zinc-blende GaP (space group F-43m) by PET-OMAD-S (machine-learned potential) -> HV (empirical estimate) 6.795 GPa, longitudinal wave speed cL in a polycrystal 5.769 km/s, polycrystalline shear wave velocity 3.289 km/s, Debye temperature derived from elastic moduli 400.3 K; vs experiment: Knoop hardness = 950 kgf/mm² (25 g load, orientation-dependent), longitudinal speed of sound = 6.3 km/s, transverse speed of sound = 3.75 km/s, Debye temperature = 436 K (calorimetric, low-temperature limit)
RhRu (space group #123) by DFT (PBEsol) -> polycrystalline shear wave velocity 3.991 km/s, Debye temperature derived from elastic moduli 554.6 K